Na<sub>4</sub>PbMgIn<sub>2</sub>Se<sub>2</sub>S<sub>6</sub> (space group P2/m, monoclinic)
functional: HSE
calculated direct gap E<sub>g</sub>^dir: 0.86 eV
bandgap calculated with spin–orbit coupling (SOC): 0.40 eV